Computed values

Task: estimate the r2SCAN+rVV10 result for the gadolinium silver telluride GdAg3Te3 (R-3).
Answer: avg. Bader vol. (Ag) 21.6 Å3, avg. Bader vol. (Gd) 18.7 Å3 and avg. Bader vol. (Te) 35.7 Å3

Q: What does DFT (r2SCAN) give for KBiO3 (Pn-3)?
A: The avg. Bader vol. (K) is 20.0 Å3, the avg. Bader vol. (Bi) is 12.7 Å3 and the avg. Bader vol. (O) is 15.8 Å3.

Task: estimate the r2SCAN+rVV10 result for Sr3AsN (Imma).
Answer: avg. Bader vol. (Sr) 20.3 Å3, avg. Bader vol. (As) 48.7 Å3 and avg. Bader vol. (N) 20.5 Å3

Q: What does DFT (r2SCAN) give for Ba7Ag(BO3)6 (P-1)?
A: The avg. Bader vol. (Ag) is 14.2 Å3, the avg. Bader vol. (Ba) is 24.1 Å3, the avg. Bader vol. (B) is 1.6 Å3 and the avg. Bader vol. (O) is 16.0 Å3.

Q: What does DFT (r2SCAN) give for intermetallic YPtIn6 (P4/mmm)?
A: The avg. Bader vol. (Y) is 21.0 Å3, the avg. Bader vol. (Pt) is 25.0 Å3 and the avg. Bader vol. (In) is 25.1 Å3.

Q: What does DFT (r2SCAN) give for LaAu2Al5 (Immm)?
A: The avg. Bader vol. (La) is 22.8 Å3, the avg. Bader vol. (Au) is 35.2 Å3 and the avg. Bader vol. (Al) is 12.2 Å3.

Task: estimate the r2SCAN+U result for the magnesium nickel oxide Mg3NiO4 (Cmmm).
Answer: avg. Bader vol. (Mg) 4.4 Å3, avg. Bader vol. (Ni) 8.7 Å3 and avg. Bader vol. (O) 13.0 Å3

Q: What does DFT (r2SCAN) give for the lithium tin oxide Li4Sn3O8 (R-3m)?
A: The avg. Bader vol. (Li) is 3.3 Å3, the avg. Bader vol. (Sn) is 9.9 Å3 and the avg. Bader vol. (O) is 15.9 Å3.